At the r2SCAN level, the (100) surface of RuCo2Ni3Al6 [P2/m] (12.1 Å film) shows a net magnetization of 0.13 μB per atom.